r2SCAN gives the (103) surface of SrPd2Ga2 (space group P4/nmm) a work function Φ of 3.7 eV. isotropic Eliashberg theory in PBEsol predicts that rhombohedral ThNbC2 (space group No. 166) has an isotropic Eliashberg T_c of 4.6 K.